| Formula | Symmetry | System | Method | Remark | Result |
|---|---|---|---|---|---|
| PdP₂S₆ | C2, monoclinic | - | rVV10 | - | calculated bandgap energy 0.5 eV |
| Pd₂Co₅Fe₃ | P3m1, trigonal | - | SevenNet-0 (machine-learned potential) | - | formation enthalpy 0.1 eV per atom |
| ZnPbTe₂ | P3m1, trigonal | 2D slab, 1 layer | r2SCAN+D3(BJ) | - | mh* (harmonic average over directions) 1.058 mₑ |
| Cr₅B₆ | Cmmm, orthorhombic | substitutional nickel on the chromium site (site 2 of 3), 1 in 20 | PBEsol+DMFT | - | max. long-lived d moment (PM state) 0.326 μ_B; maximum equal-time d-shell moment 1.891 μ_B |
| MgSiPAs | Cc, monoclinic | (010) face, 8.3 Å film | HSE06 | - | E_vac − E_CBM 4.1 eV |
| TiZrSe₄ | P2/m, monoclinic | substitutional ruthenium on the titanium site, 1 in 4 | rVV10 | - | density of states within about 0.4 eV of the Fermi energy 0.394 states/eV per atom; spin polarisation near the Fermi level -7.22 %; net spin magnetic moment per cell 0.488 μ_B; largest atomic spin magnetic moment 0.313 μ_B |
| Ta3V2Si | Cmmm | - | r2SCAN | - | volume per atom 16 A^3/atom |
| LuRbFr₂F₆ | Fm-3m, cubic | (110) face, 13.6 Å film | vdW-DF2 | - | E_vac − E_VBM 6.7 eV |
| AlAuTa₂ | P4mm, tetragonal | - | PBEsol | - | formation enthalpy -0.2 eV per atom |
| La₄Sr | I4/mmm, tetragonal | - | PET-OMat-S (machine-learned potential) | - | isotropic shear modulus μ (Hill approximation) 10.08 GPa; VRH-averaged elastic modulus E 25.72 GPa; stiffness matrix element C11 36.85 GPa; stiffness matrix element C12 5.69 GPa; stiffness matrix element C13 14.20 GPa; stiffness matrix element C33 29.75 GPa |
| Al₂In₃P₅ | C2, monoclinic | - | PBEsol | - | longitudinal sound velocity vl (polycrystalline) 5.624 km s⁻¹; transverse sound velocity vt of the polycrystalline aggregate 3.075 km s⁻¹; θD^el 358.0 K |
| In₇CuLa₂ | P4mm, tetragonal | substitutional silver on the copper site, 1 in 4 | HSE06 | - | density of states within about 0.4 eV of the Fermi energy 0.316 states/eV per atom |
| Ga₃NPSb | C2, monoclinic | substitutional selenium on the antimony site, 1 in 5 | HSE06 | - | density of states within about 0.4 eV of the Fermi energy 0.109 states/eV per atom |
| Zr2Ag3 | P4/nmm | (100) surface, 3.5 Å film | r2SCAN | - | E_vac − EF 3.7 eV |
| Mg₅CaAs₄ | P-3m1, trigonal | substitutional indium on the magnesium site (site 1 of 3), 1 in 35 | DD-RSH-CAM | - | net spin magnetic moment per cell 1 μ_B; largest atomic spin magnetic moment 0.275 μ_B |
| Ni7Si3 | C2/m | (100) surface, 6.0 Å film | PBEsol | - | E_vac − EF 4.8 eV |
| GaTi₂N | R3m, rhombohedral | - | HSE06 | - | density of states within about 0.2 eV of the Fermi energy 0.341 states/eV per atom; Fermi-surface average of vF 4.702 10⁵ m/s |
| AlYCO | P6₃mc, hexagonal | substitutional nitrogen on the carbon site, 1 in 8 | r2SCAN | - | lattice parameter a 3.416 Å; lattice constant c 10.51 Å; average distance from the dopant site to its 3 nearest neighbors 2.119 Å; relative change in mean atomic volume -0.752 % |
| Ni₅RhTi₆ | C2/m, monoclinic | (100) face, 19.1 Å film | MACE-MPA-0 (machine-learned potential) | - | surface formation energy 1.8 J/m^2 |
| BiPtCuS₃ | P2₁2₁2₁, orthorhombic | (001) face, 6.2 Å film | PBEsol | - | E_vac − E_VBM 5.2 eV |
| MnCa₂O₃ | P-3m1, trigonal | substitutional indium on the manganese site, 1 in 4 | r2SCAN | - | lattice parameter a 3.357 Å; lattice constant c 8.103 Å; average distance from the dopant site to its 6 nearest neighbors 2.362 Å; relative change in mean atomic volume 3.015 % |
| ZrPtSSe3 | Cm | sheet, 1 layer | MS-PBEl | doubtful | E_vac − E_CBM 4.5 eV |
| NiLaN | P4₂/mmc, tetragonal | substitutional chlorine on the nitrogen site, 1 in 8 | MS-PBEl | doubtful: it includes the strain energy of another functional's geometry | substitution energy 1.5 eV |
| CoNa₂F₂Cl₂ | C2/m, monoclinic | substitutional selenium on the chlorine site, 1 in 8 | TASK | - | calculated electronic gap between occupied and empty levels 0.023 eV |